Simulation summary

Q: What does r2SCAN+rVV10 give for InAlTe$_{3}$ (Cc) (T/K = 600)?
A: The cubic forces at classical thermal displacements percent of harmonic is 27, the four phonon percent of heat carrying phonons scattering is 18 and the tunnelling percent of conductivity is 6.

Task: estimate the DFT-r2SCAN result for Ba2Zr3O8 (C2/m) (at 600 K).
Answer: cubic forces at classical thermal displacements percent of harmonic 21, four phonon percent of heat carrying phonons scattering 8 and tunnelling percent of conductivity 19

Task: estimate the DFT-r2SCAN result for Sr2YRuO6 (P21/c) (at 600 K).
Answer: cubic forces at classical thermal displacements percent of harmonic 21, four phonon percent of heat carrying phonons scattering 17 and tunnelling percent of conductivity 31

Q: What does r2SCAN+U give for cubic spinel CoFe$_{2}$O$_{4}$ (T/K = 300)?
A: The cubic forces at classical thermal displacements percent of harmonic is 17, the four phonon percent of heat carrying phonons scattering is 4 and the tunnelling percent of conductivity is 3.